Calculated properties

formula, symmetry, system, functional, remark, result
Mo, "Im3̄m, #229", "N_i–P_Mo defect pair, 108-site supercell", RPBE on rescaled r2SCAN geometries, "not checked against measurements; the interaction reaches far, so further shells and periodic images may matter", Eb of the most stable configuration found (Eb > 0 for attraction) 0.609 eV
intergranular diffusion of Al along the Σ5 (310)[001] symmetrical tilt boundary in fcc Rh, -, -, DFT (PBEsol), the same calculation in r2SCAN missed its lab check; may depend on the cell's width, diffusion barrier of the Al interstitial or interstitialcy along [001] 1.65 eV
"bare buckled-dimer Ge(100), p(2×2) cell, following sulfur adsorption to 9.4 × 10¹⁴ cm⁻²", -, "removal of one surface atom as GeS(g), 1.28 nm² cell", HSE06//r2SCAN+rVV10, "not checked against measurements; a rebuilt layer, which a real surface needn't reach; an upper bound", "removal energy of the most easily removed site found, with surface species providing any ligands 2.63 eV"
rock-salt TaC, "Fm3̄m, #225", tantalum-site rhodium, DFT (PBEsol), not checked against measurements, triply degenerate eigenvalue of the elastic dipole tensor (> 0 for dilatation of the crystal) -2.0 eV